Calculated properties

Calculations on the reaction O-HfBr3* + H → O-HfBr2* + HBr (ligand's removal by a hydrogen atom; following O-H* + HfBr4 → O-HfBr3* + HBr; the grafted Hf is bonded to one O and one OH of the surface) on hydroxylated (101) surface of α-cristobalite SiO$_{2}$, 4.9 OH nm⁻², all single silanols (1.63 nm² cell) with HSE06-D3(BJ)//r2SCAN+rVV10 (remark: not checked against measurements; a lower path may exist) yield an activation barrier (from the adsorbed state) of 0.62 eV, a transition-state energy (relative to the separated reactants) of 0.57 eV, a reverse barrier (from the adsorbed products) of 0.23 eV and an overall barrier (largest rise from any state to a later one, desorption included) of 0.81 eV.